Calculated properties

According to r2SCAN+rVV10 with HSE06 band edges, CsO(011) with a MnTe(10-12) overlayer has a band offset VBM(MnTe) − VBM(CsO) of -0.09 eV and a band offset CBM(MnTe) − CBM(CsO) of -2.25 eV.

At the r2SCAN+rVV10 with HSE06 band edges level, SiC(110) [F-43m] with a Sr2B2O5(001) overlayer shows a band offset VBM(Sr2B2O5) − VBM(SiC) of -3.08 eV and a band offset CBM(Sr2B2O5) − CBM(SiC) of 0.86 eV.